Relaxed structures from a DFT study of CHC adsorbed on Ni-terminated δ-Ni2Si(100) (axes b < a < c) precovered with 15.3 Si per nm²

They can include metastable forms and reference structures, such as a clean host or a free molecule. Learned potentials proposed many of the starting structures, and made any amorphous part.

A slab (C2HNi48Si40), relaxed in rev-vdW-DF2 with the first 32 atoms held:
91
Lattice="10.2355 0 0 -0.551 10.2207 0 0 0 25" pbc="T T F"
Ni 0.311 1.679 6
Ni 7.85 4.234 6
Ni 5.154 6.789 6
Ni 2.457 9.344 6
Ni 4.737 0.949 6.646
Ni 2.041 3.504 6.646
Ni 9.58 6.059 6.646
Ni 6.883 8.614 6.646
Si 9.008 0.055 6.872
Si 6.311 2.61 6.872
Si 3.615 5.165 6.872
Si 0.918 7.72 6.872
Si 2.542 1.332 7.232
Si -0.155 3.887 7.232
Si 7.384 6.443 7.232
Si 4.687 8.998 7.232
Ni 8.507 2.226 7.459
Ni 5.81 4.782 7.459
Ni 3.114 7.337 7.459
Ni 0.417 9.892 7.459
Ni 6.777 0.401 8.104
Ni 4.081 2.956 8.104
Ni 1.384 5.511 8.104
Ni 8.923 8.067 8.104
Ni 0.762 2.154 8.508
Ni 8.3 4.709 8.508
Ni 5.604 7.264 8.508
Ni 2.907 9.819 8.508
Ni 9.268 0.329 9.154
Ni 6.571 2.884 9.154
Ni 3.874 5.439 9.154
Ni 1.178 7.994 9.154
Si 5.004 1.233 9.318
Si 2.304 3.78 9.283
Si 9.847 6.341 9.32
Si 7.153 8.887 9.285
Si 8.776 2.488 9.732
Si 6.057 5.065 9.701
Si 3.367 7.623 9.713
Si 0.685 10.169 9.683
Ni 2.808 1.598 9.917
Ni 0.106 4.165 9.899
Ni 7.652 6.718 9.908
Ni 4.951 9.277 9.89
Ni 7.269 0.868 10.624
Ni 4.525 3.484 10.647
Ni 1.883 6.025 10.652
Ni 9.429 8.609 10.675
Ni 7.767 4.193 11.021
Ni 0.233 1.509 11.145
Ni 5.031 6.68 11.12
Ni 2.301 9.243 11.173
Ni 1.988 3.459 11.525
Ni 6.894 8.561 11.547
Ni 4.671 0.884 11.6
Ni 9.531 5.951 11.581
Si 6.213 2.526 11.916
Si 0.819 7.61 12.015
Si 2.444 1.287 12.145
Si -0.192 3.787 12.134
Si 3.517 5.076 12.098
Si 7.317 6.347 12.127
Si 4.677 8.924 12.098
Si 8.39 10.191 12.101
Ni 8.409 2.281 12.506
Ni 5.82 4.7 12.617
Ni 3.108 7.343 12.708
Ni 0.368 9.9 12.9
Ni 6.729 0.308 13.093
Ni 3.908 2.9 13.117
Ni 1.315 5.385 13.099
Ni 8.882 7.849 13.116
Si 5.129 6.733 13.678
Si 2.476 9.324 13.66
Si 0.063 1.584 13.855
Si 4.639 0.801 14.145
Si 7.516 3.92 14.123
Si 9.187 5.675 14.135
Si 6.769 8.443 14.082
Si 1.792 3.263 14.186
Si 8.088 1.662 14.774
Si 2.094 6.93 14.819
Si 0.23 8.543 14.757
Si 5.214 4.124 14.899
C 4.562 5.846 15.237
Si 6.514 0.023 15.516
Si 0.787 5.007 15.491
Si 3.679 2.457 15.555
Si 8.48 7.557 15.579
C 3.48 6.282 15.939
H 3.223 5.882 16.93

A slab (C2HNi48Si40), relaxed in rev-vdW-DF2 with the first 32 atoms held:
91
Lattice="10.2355 0 0 -0.551 10.2207 0 0 0 25" pbc="T T F"
Ni 0.311 1.679 6
Ni 7.85 4.234 6
Ni 5.154 6.789 6
Ni 2.457 9.344 6
Ni 4.737 0.949 6.646
Ni 2.041 3.504 6.646
Ni 9.58 6.059 6.646
Ni 6.883 8.614 6.646
Si 9.008 0.055 6.872
Si 6.311 2.61 6.872
Si 3.615 5.165 6.872
Si 0.918 7.72 6.872
Si 2.542 1.332 7.232
Si -0.155 3.887 7.232
Si 7.384 6.443 7.232
Si 4.687 8.998 7.232
Ni 8.507 2.226 7.459
Ni 5.81 4.782 7.459
Ni 3.114 7.337 7.459
Ni 0.417 9.892 7.459
Ni 6.777 0.401 8.104
Ni 4.081 2.956 8.104
Ni 1.384 5.511 8.104
Ni 8.923 8.067 8.104
Ni 0.762 2.154 8.508
Ni 8.3 4.709 8.508
Ni 5.604 7.264 8.508
Ni 2.907 9.819 8.508
Ni 9.268 0.329 9.154
Ni 6.571 2.884 9.154
Ni 3.874 5.439 9.154
Ni 1.178 7.994 9.154
Si 4.993 1.234 9.294
Si 2.303 3.78 9.296
Si 9.849 6.342 9.303
Si 7.155 8.899 9.311
Si 6.076 5.068 9.674
Si 3.367 7.62 9.724
Si 0.687 10.16 9.674
Si 8.765 2.493 9.751
Ni 2.795 1.604 9.919
Ni 0.103 4.162 9.909
Ni 7.654 6.734 9.903
Ni 4.948 9.278 9.88
Ni 7.23 0.881 10.618
Ni 1.853 6.044 10.648
Ni 4.585 3.465 10.65
Ni 9.456 8.587 10.691
Ni 0.281 1.514 11.105
Ni 7.707 4.181 11.104
Ni 5.059 6.638 11.136
Ni 2.287 9.241 11.146
Ni 1.958 3.442 11.533
Ni 4.657 0.935 11.562
Ni 9.567 6.006 11.562
Ni 6.794 8.562 11.577
Si 6.223 2.536 12.03
Si 3.523 5.043 11.965
Si 8.371 10.16 12.02
Si 7.337 6.347 12.098
Si 0.832 7.645 12.141
Si 4.573 8.992 12.089
Si 2.437 1.236 12.161
Si 10.017 3.818 12.153
Ni 8.51 2.178 12.438
Ni 3.108 7.329 12.66
Ni 5.839 4.717 12.847
Ni 0.35 9.919 12.883
Ni 6.657 0.376 13.092
Ni 3.84 2.859 13.103
Ni 1.321 5.367 13.111
Ni 8.794 7.917 13.085
Si 5.18 6.829 13.569
Si 7.75 3.948 13.867
Si 0.037 1.524 13.987
Si 2.362 9.153 13.954
Si 4.514 0.755 14.114
Si 9.298 5.811 14.083
Si 6.71 8.543 14.12
Si 1.702 3.323 14.311
Si 3.009 6.124 14.612
Si 4.604 4.383 14.732
Si 8.007 1.739 14.754
Si -0.11 8.867 14.913
C 1.515 8.218 15.337
Si 6.419 0.134 15.52
Si 3.597 2.444 15.589
Si 0.809 5.28 15.564
Si 8.307 7.533 15.557
C 1.977 6.952 15.938
H 2.322 6.933 16.981

A slab (C2HNi48Si40), relaxed in rev-vdW-DF2 with the first 32 atoms held:
91
Lattice="10.2355 0 0 -0.551 10.2207 0 0 0 25" pbc="T T F"
Ni 0.311 1.679 6
Ni 7.85 4.234 6
Ni 5.154 6.789 6
Ni 2.457 9.344 6
Ni 4.737 0.949 6.646
Ni 2.041 3.504 6.646
Ni 9.58 6.059 6.646
Ni 6.883 8.614 6.646
Si 9.008 0.055 6.872
Si 6.311 2.61 6.872
Si 3.615 5.165 6.872
Si 0.918 7.72 6.872
Si 2.542 1.332 7.232
Si -0.155 3.887 7.232
Si 7.384 6.443 7.232
Si 4.687 8.998 7.232
Ni 8.507 2.226 7.459
Ni 5.81 4.782 7.459
Ni 3.114 7.337 7.459
Ni 0.417 9.892 7.459
Ni 6.777 0.401 8.104
Ni 4.081 2.956 8.104
Ni 1.384 5.511 8.104
Ni 8.923 8.067 8.104
Ni 0.762 2.154 8.508
Ni 8.3 4.709 8.508
Ni 5.604 7.264 8.508
Ni 2.907 9.819 8.508
Ni 9.268 0.329 9.154
Ni 6.571 2.884 9.154
Ni 3.874 5.439 9.154
Ni 1.178 7.994 9.154
Si 5.008 1.232 9.322
Si 2.306 3.777 9.281
Si 9.847 6.336 9.314
Si 7.152 8.887 9.284
Si 8.764 2.499 9.743
Si 6.067 5.065 9.673
Si 3.37 7.615 9.738
Si 0.681 10.182 9.671
Ni 2.818 1.605 9.916
Ni 0.104 4.156 9.903
Ni 7.656 6.715 9.912
Ni 4.956 9.275 9.895
Ni 7.259 0.89 10.632
Ni 1.866 5.989 10.626
Ni 4.561 3.497 10.668
Ni 9.42 8.613 10.663
Ni 0.243 1.528 11.135
Ni 7.698 4.192 11.081
Ni 5.085 6.655 11.108
Ni 2.3 9.302 11.119
Ni 2.005 3.465 11.524
Ni 4.696 0.877 11.605
Ni 9.542 5.938 11.576
Ni 6.919 8.559 11.55
Si 6.208 2.549 11.989
Si 0.818 7.621 11.957
Si 2.463 1.298 12.141
Si -0.181 3.783 12.145
Si 3.542 5.069 12.089
Si 7.333 6.34 12.133
Si 4.713 8.909 12.107
Si 8.401 10.204 12.081
Ni 8.428 2.275 12.518
Ni 3.077 7.336 12.512
Ni 5.807 4.76 12.817
Ni 0.378 9.909 12.866
Ni 6.758 0.319 13.098
Ni 3.918 2.895 13.132
Ni 1.331 5.382 13.098
Ni 8.899 7.829 13.119
Si 2.468 9.255 13.613
Si 5.082 6.802 13.7
Si 0.089 1.583 13.861
Si 4.641 0.724 14.094
Si 7.601 3.916 14.133
Si 6.782 8.459 14.079
Si 1.817 3.268 14.212
Si 9.277 5.675 14.171
Si 0.243 8.59 14.73
Si 8.116 1.653 14.79
Si 2.197 6.926 14.773
Si 5.228 4.012 14.951
C 3.987 6.446 15.207
Si 6.526 0.029 15.523
Si 3.685 2.317 15.548
Si 0.899 5.078 15.532
Si 8.514 7.566 15.58
C 4.357 5.368 15.939
H 3.838 5.07 16.863

A slab (Ni48Si40), relaxed in rev-vdW-DF2 with the first 32 atoms held:
88
Lattice="10.2355 0 0 -0.551 10.2207 0 0 0 25" pbc="T T F"
Ni 0.311 1.679 6
Ni 7.85 4.234 6
Ni 5.154 6.789 6
Ni 2.457 9.344 6
Ni 4.737 0.949 6.646
Ni 2.041 3.504 6.646
Ni 9.58 6.059 6.646
Ni 6.883 8.614 6.646
Si 9.008 0.055 6.872
Si 6.311 2.61 6.872
Si 3.615 5.165 6.872
Si 0.918 7.72 6.872
Si 2.542 1.332 7.232
Si -0.155 3.887 7.232
Si 7.384 6.443 7.232
Si 4.687 8.998 7.232
Ni 8.507 2.226 7.459
Ni 5.81 4.782 7.459
Ni 3.114 7.337 7.459
Ni 0.417 9.892 7.459
Ni 6.777 0.401 8.104
Ni 4.081 2.956 8.104
Ni 1.384 5.511 8.104
Ni 8.923 8.067 8.104
Ni 0.762 2.154 8.508
Ni 8.3 4.709 8.508
Ni 5.604 7.264 8.508
Ni 2.907 9.819 8.508
Ni 9.268 0.329 9.154
Ni 6.571 2.884 9.154
Ni 3.874 5.439 9.154
Ni 1.178 7.994 9.154
Si 5.002 1.228 9.311
Si 2.301 3.786 9.285
Si 9.85 6.345 9.334
Si 7.151 8.889 9.284
Si 8.781 2.482 9.725
Si 6.051 5.068 9.726
Si 3.362 7.625 9.699
Si 0.692 10.156 9.699
Ni 2.798 1.602 9.901
Ni 0.111 4.172 9.898
Ni 7.653 6.723 9.898
Ni 4.943 9.268 9.901
Ni 7.256 0.858 10.615
Ni 4.51 3.457 10.615
Ni 1.872 6.073 10.691
Ni 9.458 8.586 10.691
Ni 7.809 4.189 10.989
Ni 0.241 1.516 11.137
Ni 4.995 6.712 11.138
Ni 2.289 9.169 11.234
Ni 1.982 3.475 11.537
Ni 6.857 8.556 11.536
Ni 4.661 0.87 11.585
Ni 9.503 5.98 11.594
Si 6.21 2.503 11.902
Si 2.451 1.291 12.121
Si 10.005 3.783 12.116
Si 3.525 5.079 12.069
Si 7.283 6.364 12.116
Si 4.65 8.906 12.121
Si 8.377 10.183 12.071
Si 0.795 7.592 12.165
Ni 8.399 2.252 12.482
Ni 5.841 4.675 12.478
Ni 3.159 7.284 12.867
Ni 0.361 9.935 12.871
Ni 6.715 0.263 13.094
Ni 3.945 2.887 13.094
Ni 1.222 5.349 13.097
Ni 8.768 7.901 13.096
Si 2.475 9.365 13.686
Si 5.09 6.528 13.847
Si 0.053 1.602 13.852
Si 1.803 3.282 14.129
Si 6.673 8.366 14.13
Si 4.649 0.857 14.158
Si 7.516 3.88 14.154
Si 9.21 5.671 14.175
Si 1.844 6.976 14.699
Si 0.125 8.603 14.702
Si 8.075 1.625 14.758
Si 5.234 4.32 14.755
Si 6.484 0.01 15.518
Si 3.706 2.648 15.518
Si 0.888 5.003 15.569
Si 8.442 7.544 15.568
